Relaxed structures from a DFT study of these cases:
- the reaction Sc(Me2amd)* + F* + H(Me2amd)(g) → Sc(Me2amd)2* + HF(g) (Me2amd = N,N'-dimethylacetamidinate) at a top Sc atom (originally bonded to 6 F) on ScF3(100) at its sixfold site
- the reaction Sc(Me2amd)2* + F* → Sc vacancy + ScF(Me2amd)2(g) (Me2amd = N,N'-dimethylacetamidinate) at a top Sc atom (originally bonded to 6 F) on ScF3(100) at its sixfold site
- the reaction Sc* + 3 F* → Sc vacancy + ScF3(g) at a top Sc atom (originally bonded to 6 F) on ScF3(100) at its sixfold site
- the reaction Sc* + 3 F* + 2 H(Me2amd)(g) → Sc vacancy + ScF(Me2amd)2(g) + 2 HF(g) (Me2amd = N,N'-dimethylacetamidinate) at a top Sc atom (originally bonded to 6 F) on ScF3(100) at its sixfold site
- the etch reaction ScF3(s) + 2 H(Me2amd)(g) → ScF(Me2amd)2(g) + 2 HF(g) (Me2amd = N,N'-dimethylacetamidinate) of bulk ScF3 (Pm-3m)
- a top Sc atom (originally bonded to 6 F) carrying 1 Me2amd (the surface has 1 F fewer; Me2amd = N,N'-dimethylacetamidinate) on ScF3(100) at its sixfold site
- a top Sc atom (originally bonded to 6 F) carrying 2 Me2amd (the surface has 2 F fewer; Me2amd = N,N'-dimethylacetamidinate) on ScF3(100) at its sixfold site

They can include metastable forms and reference structures, such as a clean host or a free molecule. Learned potentials proposed many of the starting structures, and made any amorphous part.

A slab (C8F88H18N4Sc30), relaxed in r2SCAN+rVV10 with the first 35 atoms held:
148
Lattice="12.7155 0 0 0 12.7155 0 0 0 32.5" pbc="T T F"
F 8.837 1.39 6.002
F 1.21 3.934 6.002
F 6.298 6.477 6
F 11.379 9.02 6.001
F 3.749 11.561 6.002
Sc 8.912 1.263 7.825
Sc 1.282 3.806 7.824
Sc 6.368 6.349 7.822
Sc 11.455 8.892 7.823
Sc 3.825 11.435 7.824
F 10.866 0.598 7.906
F 0.639 1.844 7.917
F 3.237 3.141 7.907
F 5.725 4.387 7.915
F 8.323 5.684 7.906
F 10.812 6.931 7.918
F 0.694 8.227 7.903
F 3.183 9.474 7.919
F 5.78 10.771 7.904
F 8.268 12.017 7.918
F 4.487 0.663 8.087
F 6.963 1.904 8.101
F 9.573 3.205 8.089
F 12.049 4.447 8.099
F 1.943 5.748 8.091
F 4.419 6.989 8.096
F 7.029 8.292 8.088
F 9.506 9.533 8.1
F 12.117 10.835 8.087
F 1.877 12.076 8.102
Sc 0.005 0.001 8.293
Sc 5.091 2.544 8.293
Sc 10.177 5.087 8.293
Sc 2.548 7.63 8.292
Sc 7.634 10.173 8.293
F 8.99 1.146 10.004
F 1.357 3.698 9.961
F 6.459 6.245 9.974
F 11.601 8.805 9.999
F 3.868 11.333 9.971
F 12.607 0.119 10.216
F 4.926 2.701 10.198
F 10.065 5.2 10.208
F 2.447 7.785 10.202
F 7.538 10.302 10.2
F 9.521 9.5 11.741
F 6.935 1.848 11.841
Sc 1.272 3.809 11.905
Sc 6.357 6.342 11.92
F 4.429 6.925 11.919
Sc 3.817 11.433 11.93
F 1.885 12.022 11.93
F 4.392 0.652 12.038
Sc 8.888 1.27 11.983
F 9.506 3.201 12.039
F 12.059 4.406 11.976
F 1.863 5.738 11.995
Sc 11.439 8.901 11.979
F 10.855 6.972 12.128
F 6.92 8.28 12.068
F 12.042 10.834 12.11
F 5.761 10.874 12.066
F 0.682 1.901 12.159
Sc 5.088 2.53 12.236
F 3.183 3.231 12.233
F 5.781 4.426 12.176
Sc 2.547 7.623 12.236
F 3.264 9.507 12.205
Sc 7.663 10.152 12.222
F 10.816 0.674 12.293
Sc 10.177 5.088 12.27
F 8.267 5.772 12.252
F 0.663 8.311 12.268
F 8.311 12.045 12.264
Sc 0.011 12.712 12.276
F 8.512 1.506 13.953
F 1.149 3.945 13.976
F 6.191 6.419 14.006
F 11.262 8.946 14.018
F 3.701 11.544 14.007
F 8.386 9.7 14.065
F 5.14 2.451 14.209
F 10.285 5.085 14.239
F 2.778 7.441 14.186
F 0.368 12.666 14.232
F 6.078 10.428 14.595
F 10.737 0.928 15.288
F 11.38 11.073 15.647
Sc 4.605 11.131 15.699
F 8.182 12.033 15.698
F 0.68 8.382 15.772
Sc 8.893 1.315 15.93
Sc 1.252 3.796 15.87
Sc 6.314 6.317 15.909
Sc 7.725 10.104 15.884
Sc 11.466 9.074 16.025
F 3.495 9.522 16.03
F 4.762 0.364 16.063
F 0.691 1.879 16.105
F 3.114 3.111 16.079
Sc 12.318 0.063 16.166
F 9.511 3.227 16.207
F 5.696 4.446 16.243
F 1.91 5.658 16.243
F 8.202 5.77 16.166
F 10.872 7.121 16.213
Sc 2.521 7.646 16.242
F 6.957 8.214 16.191
F 7.025 1.969 16.313
Sc 5.079 2.455 16.307
F 12.145 4.406 16.343
Sc 10.194 5.157 16.361
F 4.489 6.937 16.394
H 2.519 12.558 16.453
F 9.465 9.473 16.602
F 6.103 10.712 17.029
N 0.954 11.462 17.26
C 2.281 12.038 17.387
H 3.039 11.263 17.594
H 7.264 0.05 17.877
N 9.276 0.623 17.937
N 12.253 9.766 17.934
N 11.571 0.85 18.089
F 4.798 2.284 18.13
F 2.303 7.874 18.075
H 2.408 0.068 18.181
F 10.147 5.224 18.211
C 0.568 10.557 18.182
H 0.85 1.43 18.331
C 8.019 0.304 18.618
H 11.038 8.18 18.567
C 10.372 0.798 18.669
C 12.673 1.295 18.936
C 11.83 8.822 18.964
H 7.62 1.142 19.197
H 12.647 8.17 19.287
H 8.12 12.151 19.279
H 12.464 2.259 19.411
H 1.881 9.518 19.501
C 1.297 10.441 19.492
H 0.209 0.576 19.724
H 1.957 11.283 19.677
H 11.411 9.327 19.841
C 10.279 0.966 20.164
H 0.58 10.378 20.311
H 10.543 1.994 20.425
H 9.285 0.771 20.547
H 10.989 0.316 20.677

A slab (C8F88H18N4Sc30), relaxed in r2SCAN+rVV10 with the first 35 atoms held:
148
Lattice="12.7155 0 0 0 12.7155 0 0 0 32.5" pbc="T T F"
F 8.837 1.39 6.002
F 1.21 3.934 6.002
F 6.298 6.477 6
F 11.379 9.02 6.001
F 3.749 11.561 6.002
Sc 8.912 1.263 7.825
Sc 1.282 3.806 7.824
Sc 6.368 6.349 7.822
Sc 11.455 8.892 7.823
Sc 3.825 11.435 7.824
F 10.866 0.598 7.906
F 0.639 1.844 7.917
F 3.237 3.141 7.907
F 5.725 4.387 7.915
F 8.323 5.684 7.906
F 10.812 6.931 7.918
F 0.694 8.227 7.903
F 3.183 9.474 7.919
F 5.78 10.771 7.904
F 8.268 12.017 7.918
F 4.487 0.663 8.087
F 6.963 1.904 8.101
F 9.573 3.205 8.089
F 12.049 4.447 8.099
F 1.943 5.748 8.091
F 4.419 6.989 8.096
F 7.029 8.292 8.088
F 9.506 9.533 8.1
F 12.117 10.835 8.087
F 1.877 12.076 8.102
Sc 0.005 0.001 8.293
Sc 5.091 2.544 8.293
Sc 10.177 5.087 8.293
Sc 2.548 7.63 8.292
Sc 7.634 10.173 8.293
F 8.966 1.192 10.013
F 1.342 3.678 9.973
F 6.409 6.236 9.986
F 11.536 8.812 9.953
F 3.886 11.332 10.024
F 12.637 0.145 10.203
F 4.961 2.766 10.186
F 10.095 5.14 10.209
F 2.509 7.806 10.208
F 7.549 10.267 10.208
F 6.994 1.977 11.934
Sc 1.29 3.821 11.922
F 1.975 5.721 11.88
Sc 6.368 6.353 11.937
Sc 11.447 8.899 11.902
F 4.523 0.644 11.978
Sc 8.914 1.268 12.01
F 10.771 7.001 12.026
F 7.048 8.234 12.043
F 9.549 9.578 11.974
F 12.121 10.79 12.042
Sc 3.82 11.436 12.023
F 1.925 12.124 11.976
F 9.599 3.18 12.111
F 12.112 4.495 12.063
F 4.471 7.031 12.062
F 10.801 0.604 12.214
F 0.618 1.952 12.225
Sc 5.099 2.538 12.161
F 3.178 3.129 12.216
F 5.681 4.465 12.212
F 8.247 5.671 12.204
F 0.617 8.221 12.195
F 5.718 10.744 12.208
F 8.225 12.083 12.183
Sc 0.015 0.004 12.265
Sc 10.186 5.093 12.27
Sc 2.541 7.624 12.264
F 3.142 9.541 12.283
Sc 7.637 10.168 12.27
F 8.686 1.374 14.019
F 1.402 4.123 13.985
F 6.316 6.385 14.04
F 11.272 8.804 13.962
F 3.835 11.672 14.04
F 5.182 2.49 14.195
F 10.281 5.215 14.23
F 2.503 7.369 14.219
F 7.71 9.986 14.229
F 0.122 12.597 14.174
F 10.832 0.48 15.599
F 0.705 2.016 15.788
F 3.076 9.575 15.828
F 1.995 12.484 15.839
Sc 1.332 3.856 15.879
Sc 6.358 6.38 15.949
Sc 11.376 8.919 15.87
F 12.01 10.773 15.9
Sc 9.065 1.22 16.035
F 9.619 3.171 15.965
F 8.153 12.131 16.033
Sc 5.185 2.523 16.115
F 5.619 10.781 16.075
Sc 3.689 11.496 16.094
F 8.203 5.687 16.222
F 0.525 8.255 16.198
Sc 0.02 0.026 16.296
F 3.246 3.168 16.332
F 12.21 4.489 16.252
Sc 10.203 5.064 16.345
F 4.49 6.98 16.254
F 10.768 7.055 16.321
Sc 2.516 7.689 16.315
F 6.984 8.195 16.342
F 9.551 9.555 16.35
Sc 7.562 10.221 16.333
F 7.062 2.015 16.419
F 5.708 4.472 16.397
F 1.976 5.674 16.422
F 4.595 0.688 16.457
N 11.996 1.326 17.984
N 9.691 1.075 18.076
H 1.364 1.514 18.099
N 3.014 11.378 18.116
N 0.686 11.544 18.064
H 11.298 11.486 18.106
F 10.167 4.871 18.191
F 2.592 7.961 18.151
F 7.481 10.395 18.181
H 5.102 11.342 18.337
H 7.771 0.351 18.448
H 0.482 3 18.529
C 10.84 1.518 18.606
C 0.468 1.898 18.595
C 12.152 11.134 18.69
C 1.812 11.158 18.661
H 12.064 10.04 18.775
C 8.519 0.971 18.947
C 4.21 11.038 18.89
H 4.307 9.963 19.077
H 8.062 1.941 19.177
H 0.578 1.647 19.655
H 12.013 11.547 19.696
H 11.37 3.182 19.835
H 1.307 9.432 19.797
H 4.254 11.569 19.845
H 8.752 0.466 19.889
C 10.83 2.241 19.93
C 1.708 10.431 19.979
H 9.824 2.475 20.259
H 2.667 10.306 20.467
H 11.322 1.648 20.705
H 1.031 10.943 20.662

A slab (C8F88H18N4Sc30), relaxed in r2SCAN+rVV10 with the first 35 atoms held:
148
Lattice="12.7155 0 0 0 12.7155 0 0 0 32.5" pbc="T T F"
F 8.837 1.39 6.002
F 1.21 3.934 6.002
F 6.298 6.477 6
F 11.379 9.02 6.001
F 3.749 11.561 6.002
Sc 8.912 1.263 7.825
Sc 1.282 3.806 7.824
Sc 6.368 6.349 7.822
Sc 11.455 8.892 7.823
Sc 3.825 11.435 7.824
F 10.866 0.598 7.906
F 0.639 1.844 7.917
F 3.237 3.141 7.907
F 5.725 4.387 7.915
F 8.323 5.684 7.906
F 10.812 6.931 7.918
F 0.694 8.227 7.903
F 3.183 9.474 7.919
F 5.78 10.771 7.904
F 8.268 12.017 7.918
F 4.487 0.663 8.087
F 6.963 1.904 8.101
F 9.573 3.205 8.089
F 12.049 4.447 8.099
F 1.943 5.748 8.091
F 4.419 6.989 8.096
F 7.029 8.292 8.088
F 9.506 9.533 8.1
F 12.117 10.835 8.087
F 1.877 12.076 8.102
Sc 0.005 0.001 8.293
Sc 5.091 2.544 8.293
Sc 10.177 5.087 8.293
Sc 2.548 7.63 8.292
Sc 7.634 10.173 8.293
F 9.03 1.116 9.976
F 1.332 3.701 9.999
F 6.434 6.274 9.972
F 11.573 8.767 9.992
F 3.894 11.344 9.974
F 12.568 0.169 10.203
F 4.949 2.677 10.201
F 10.091 5.197 10.208
F 2.456 7.794 10.201
F 7.544 10.312 10.206
F 6.979 1.893 11.8
F 9.521 9.522 11.768
Sc 8.903 1.269 11.915
Sc 6.354 6.348 11.921
F 4.45 6.985 11.949
Sc 3.819 11.43 11.935
F 1.908 12.081 11.878
F 9.543 3.173 12.026
Sc 1.279 3.808 11.985
F 12.057 4.438 12.039
F 1.919 5.737 11.966
Sc 11.442 8.9 11.973
F 12.063 10.824 11.974
F 4.477 0.621 12.076
F 6.977 8.274 12.132
F 5.744 10.795 12.089
F 0.631 1.899 12.208
Sc 5.105 2.527 12.246
F 3.198 3.159 12.234
F 5.745 4.443 12.172
F 8.251 5.733 12.153
F 10.815 6.986 12.182
Sc 2.542 7.623 12.242
F 3.208 9.528 12.177
Sc 7.668 10.163 12.231
Sc 0.015 12.702 12.241
F 10.789 0.638 12.347
Sc 10.171 5.091 12.264
F 0.643 8.275 12.27
F 8.268 12.084 12.262
F 8.463 1.539 13.937
F 1.233 4.014 13.982
F 6.253 6.394 14.015
F 11.264 9.041 14.003
F 3.68 11.51 14.02
F 8.39 9.888 14.118
F 5.317 2.41 14.211
F 10.012 5.07 14.227
F 2.804 7.527 14.195
F 0.324 12.406 14.162
F 6.152 10.742 14.656
F 10.664 0.887 15.542
F 0.763 1.797 15.522
F 11.394 11.112 15.75
Sc 4.565 11.185 15.743
Sc 8.792 1.412 15.808
F 0.66 8.41 15.756
F 3.175 3.165 15.914
Sc 6.31 6.355 15.922
Sc 1.213 3.719 15.984
F 12.023 4.427 15.98
Sc 11.455 9.117 16.021
Sc 7.711 10.187 15.956
Sc 12.48 0.116 16.105
F 4.605 0.411 16.122
F 6.923 8.303 16.104
F 3.465 9.597 16.127
F 8.327 12.142 16.127
F 5.754 4.457 16.208
F 1.857 5.695 16.228
F 10.821 7.155 16.154
Sc 5.027 2.498 16.309
F 9.396 3.227 16.294
Sc 10.196 5.205 16.328
F 8.184 5.849 16.327
Sc 2.479 7.632 16.252
F 4.487 6.958 16.407
F 6.984 1.856 16.467
F 9.44 9.498 16.629
H 2.249 0.289 16.922
F 6.068 10.736 17.082
N 0.873 11.49 17.386
C 2.064 12.259 17.704
H 2.962 11.621 17.781
N 12.116 1.319 17.89
N 12.241 9.691 17.95
H 10.783 12.412 17.922
N 0.9 3.082 18.015
F 4.721 2.463 18.132
F 2.268 7.877 18.086
F 10.356 5.157 18.179
C 0.523 10.51 18.239
H 2.523 4.357 18.342
C 11.002 0.611 18.492
H 10.076 1.211 18.517
C 12.634 2.359 18.547
H 11.027 8.072 18.488
H 2.012 0.105 18.644
C 1.623 4.029 18.868
C 11.857 8.65 18.902
H 1.04 4.924 19.111
H 12.674 7.95 19.099
H 2.329 10.11 19.299
H 11.189 0.277 19.518
C 1.295 10.377 19.523
H 10.994 2.795 19.84
H 1.97 3.564 19.794
C 12.079 2.701 19.905
H 11.501 9.066 19.85
H 1.307 11.328 20.06
H 0.897 9.607 20.171
H 12.467 3.64 20.282
H 12.3 1.914 20.631

A slab (C8F88H18N4Sc30), relaxed in r2SCAN+rVV10 with the first 35 atoms held:
148
Lattice="12.7155 0 0 0 12.7155 0 0 0 32.5" pbc="T T F"
F 8.837 1.39 6.002
F 1.21 3.934 6.002
F 6.298 6.477 6
F 11.379 9.02 6.001
F 3.749 11.561 6.002
Sc 8.912 1.263 7.825
Sc 1.282 3.806 7.824
Sc 6.368 6.349 7.822
Sc 11.455 8.892 7.823
Sc 3.825 11.435 7.824
F 10.866 0.598 7.906
F 0.639 1.844 7.917
F 3.237 3.141 7.907
F 5.725 4.387 7.915
F 8.323 5.684 7.906
F 10.812 6.931 7.918
F 0.694 8.227 7.903
F 3.183 9.474 7.919
F 5.78 10.771 7.904
F 8.268 12.017 7.918
F 4.487 0.663 8.087
F 6.963 1.904 8.101
F 9.573 3.205 8.089
F 12.049 4.447 8.099
F 1.943 5.748 8.091
F 4.419 6.989 8.096
F 7.029 8.292 8.088
F 9.506 9.533 8.1
F 12.117 10.835 8.087
F 1.877 12.076 8.102
Sc 0.005 0.001 8.293
Sc 5.091 2.544 8.293
Sc 10.177 5.087 8.293
Sc 2.548 7.63 8.292
Sc 7.634 10.173 8.293
F 9 1.142 9.965
F 1.335 3.728 10.015
F 6.418 6.26 9.98
F 11.491 8.811 10.024
F 3.881 11.329 9.965
F 12.62 0.132 10.205
F 4.985 2.668 10.206
F 10.093 5.2 10.205
F 2.489 7.834 10.186
F 7.607 10.263 10.216
Sc 8.903 1.268 11.913
F 6.957 1.834 11.88
Sc 6.368 6.352 11.931
Sc 3.81 11.439 11.913
F 9.475 3.201 11.999
Sc 1.283 3.804 12.011
F 1.868 5.764 11.961
F 4.427 6.929 11.985
Sc 11.444 8.897 12.024
F 12.002 10.836 12.034
F 1.887 11.999 11.962
F 4.386 0.649 12.085
F 12.052 4.386 12.067
F 6.922 8.288 12.064
F 5.736 10.879 12.105
F 0.705 1.888 12.186
F 3.224 3.236 12.218
F 5.799 4.434 12.193
F 8.272 5.792 12.19
F 10.873 6.958 12.155
Sc 2.545 7.624 12.163
F 0.686 8.326 12.183
F 3.264 9.502 12.194
F 9.497 9.466 12.153
F 8.333 12.061 12.193
F 10.81 0.707 12.267
Sc 5.103 2.535 12.266
Sc 10.177 5.082 12.261
Sc 7.62 10.179 12.281
Sc 12.714 12.711 12.278
F 8.624 1.46 13.954
F 1.3 4.026 14.028
F 6.229 6.464 14.033
F 11.522 8.868 14.048
F 3.808 11.406 14.002
F 5.275 2.449 14.228
F 10.076 5.033 14.217
F 2.674 7.492 14.185
F 7.451 10.177 14.245
F 0.214 12.575 14.18
F 10.757 0.617 15.664
F 0.84 1.773 15.651
F 11.933 10.921 15.742
Sc 8.917 1.31 15.842
Sc 6.37 6.376 15.941
Sc 3.798 11.43 15.91
F 3.253 3.281 16.015
F 12.105 4.424 16.024
F 9.458 9.446 15.996
Sc 1.265 3.654 16.051
Sc 2.528 7.56 16.1
Sc 11.429 9.041 16.09
F 4.44 0.564 16.21
F 9.531 3.152 16.245
F 5.788 4.508 16.242
F 8.235 5.817 16.226
F 10.905 7.046 16.172
F 1.972 12.039 16.207
F 8.291 12.151 16.193
Sc 12.67 0.024 16.32
Sc 5.108 2.534 16.35
Sc 10.24 5.128 16.317
F 0.719 8.307 16.258
F 6.871 8.251 16.318
F 3.212 9.479 16.326
F 5.636 10.814 16.347
F 7.067 1.893 16.366
F 1.9 5.726 16.436
F 4.442 6.953 16.443
Sc 7.626 10.202 16.364
N 11.983 1.496 17.927
H 10.447 0.064 17.99
N 0.959 3.078 18.086
N 11.511 9.671 18.13
F 4.912 2.572 18.189
F 10.275 5.094 18.179
H 10.115 8.107 18.198
F 7.788 10.205 18.209
N 0.194 11.541 18.22
H 1.665 0.316 18.383
H 9.919 1.722 18.413
C 10.742 0.99 18.492
H 2.736 4.085 18.501
C 12.568 2.498 18.574
C 12.287 10.525 18.809
C 10.69 8.727 18.89
C 1.766 3.916 18.972
C 1.191 12.266 19.001
H 1.311 4.894 19.178
H 1.991 11.609 19.363
H 11.275 8.039 19.508
H 9.952 9.237 19.515
H 10.814 0.732 19.554
H 10.924 3.235 19.718
H 0.77 0.082 19.862
C 11.973 2.984 19.872
H 1.975 3.425 19.927
H 12.469 3.874 20.242
C 12.425 10.29 20.297
H 0.135 9.302 20.487
H 12.023 2.211 20.643
H 11.438 10.293 20.76
H 0.325 11.028 20.796
